Computed values

* Sc2Ge3Cl in Cmcm, no. 63: r²SCAN+rVV10 net magnetic moment 0.00 μB/atom
* YAgBi22Al8O48 in P1, no. 1: r²SCANh volume 15.2 Å³/atom